beta-Si3N4 (space group P63/m), Ti on Si's site next to interstitial H, net spin 0 μB at charge +1 and 1 μB at charge 0, in a metastable form at charge 0 by DD-r²SCAN (remark: such values missed their lab check) => vertical emission energy if radiative (electron capture at charge +1) 2.94 eV, vertical photoionization energy (electron release from charge 0) 4.64 eV, vertical emission energy if radiative (hole capture at charge 0) 2.31 eV, vertical photoionization energy (hole release from charge +1) 4.01 eV